PdZnSe₂ in P4₂/mmc | r2SCAN | enthalpy of formation -0.54 eV per atom
La2Tl in Pnma | r2SCAN | enthalpy of formation -0.42 eV per atom